Q: What does DFT-r2SCAN give for ZnInAlO4 [Imma]?
A: The density is 5.797 g/cc, the average distance from each atom to its closest neighbor is 1.971 angstrom, the lattice parameter a is 5.907 angstrom, the b-axis lattice constant is 6.127 angstrom, the c lattice constant is 8.585 angstrom and the average distance between Zn and its 4 nearest neighbours is 2.015 angstrom.

Q: What does DFT-PBEsol give for ScBiAlGaO6 [R3]?
A: The density is 6.833 g/cc, the average distance from each atom to its closest neighbor is 1.980 angstrom, the lattice parameter a is 5.299 angstrom, the c lattice constant is 13.39 angstrom, the average distance between Al and its 6 nearest neighbours is 1.932 angstrom and the average distance between Ga and its 6 nearest neighbours is 2.003 angstrom.

In the lab, BaSnO3 (Pm-3m) shows a density of 7.238 g/cm³ and a = 4.101 Å (cubic perovskite, powder, X-ray diffraction).
Q: What does DFT-PBEsol give for perovskite BaSnO3?
A: The density is 7.193 g/cc, the average distance from each atom to its closest neighbor is 2.233 angstrom, the lattice parameter a is 4.125 angstrom and the average distance between Sn and its 6 nearest neighbours is 2.062 angstrom.

Task: estimate the DFT-PBEsol result for Cd2SiO4 [Pbam].
Answer: density 6.931 g/cc, average distance from each atom to its closest neighbor 1.940 angstrom, lattice parameter a 5.421 angstrom, b-axis lattice constant 9.632 angstrom, c lattice constant 2.908 angstrom and average distance between Si and its 6 nearest neighbours 1.846 angstrom

Q: What does r2SCAN+D3(BJ) give for Hf3SnSe2S6 [C2/m]?
A: The density is 5.908 g/cc, the average distance from each atom to its closest neighbor is 2.565 angstrom, the lattice parameter a is 12.69 angstrom, the b-axis lattice constant is 7.393 angstrom, the c lattice constant is 6.021 angstrom and the conventional unit-cell parameter β is 90.60 °.

Task: estimate the DFT-PBE result for Hf9Ta3In10 [C2/m].
Answer: density 11.31 g/cc, average distance from each atom to its closest neighbor 2.957 angstrom, lattice parameter a 16.86 angstrom, b-axis lattice constant 9.742 angstrom, c lattice constant 5.895 angstrom and conventional unit-cell parameter β 90.37 °

Q: What does DFT-PBEsol give for wolframite-type ScTaO4 [P2/c]?
A: The density is 6.917 g/cc, the average distance from each atom to its closest neighbor is 1.955 angstrom, the lattice parameter a is 4.804 angstrom, the b-axis lattice constant is 5.679 angstrom, the c lattice constant is 5.104 angstrom and the conventional unit-cell parameter β is 91.44 °.

Task: estimate the DFT-PBEsol result for ordered Ta0.5Nb0.5W3Si3Ge [Fmm2].
Answer: density 11.72 g/cc, average distance from each atom to its closest neighbor 2.607 angstrom, lattice parameter a 5.460 angstrom, b-axis lattice constant 9.691 angstrom, c lattice constant 18.11 angstrom and average distance between Ta and its 12 nearest neighbours 2.804 angstrom